Crystal & Case & Theory & Remark & Distance between Sr and the closest atom [Å] \\
\hline
Sr_i in amorphous Al$_{2}$O$_{3}$ & net charge 0, mean of per-cell minimum-energy sites & DFT-r2SCAN & this method missed its lab check; a learned potential made the glass; charge or spin leaves the guest in some cells & 2.31 \\